- PtNiGe$_2$ (Pmc2$_1$), (010) slab, 18.2 Å thick film: DFT-PBE surface energy per unit area 1.6 J/m²
- Ga$_3$P$_2$As (P3m1), (11-20) slab, 5.9 Å thick film: DFT-PBEsol (remark: doubtful: it includes the strain energy of another functional's geometry) surface energy per unit area 0.8 J/m²
- ZrPtGe$_2$ (Pmn2$_1$), (010) slab, 6.2 Å thick film: PET-MAD-S 1.6 (machine-learned potential) surface energy per unit area 1.2 J/m²
- Al$_3$InAsSb$_3$ (R3m), (11-20) slab, 17.3 Å thick film: DFT-PBEsol surface energy per unit area 0.9 J/m²